| Crystal | Space group | Case | Method | Density of states within about 0.4 eV of the Fermi level [states/eV per atom] |
|---|---|---|---|---|
| YPd8Cu4 | C2/m | - | r2SCAN-L | 0.801 |
| Y4ZnGa3 | Pmm2 | neutral missing gallium atom (site 1 of 3), simulation box of 32 atoms | GGA-PBEsol | 1.028 |